CsBiF6 (space group R-3) by DFT (LDA) (remark: doubtful) => hole conductivity effective mass (directional harmonic mean) 4.948 mₑ
BaSrZr₂O₆ (space group Amm2) by DFT-PBEsol (remark: doubtful) => hole conductivity effective mass (directional harmonic mean) 1.250 mₑ